Calculated properties

Calculations on TiCp(NH)Cl3 adsorbed on N/Ti-terminated TiN(100) with rev-vdW-DF2 yield a length of the Ti–N bond in the adsorbed state of 1.85 Å.